[rVV10] GaBiSb2S6 in R3m, No. 160: calculated minimum direct band gap = 0.406 eV
[HSE06] SnAg2Se2Te in Cmc21, No. 36: calculated minimum direct band gap = 0.756 eV
[HSE06] ZrRb2Br6 in Fm-3m, No. 225: calculated minimum direct band gap = 3.964 eV
[HSE06] hafnium(IV) silicate (HfSiO4) in P63mc, No. 186, constrained to the TiSiO4 lattice: calculated minimum direct band gap = 6.505 eV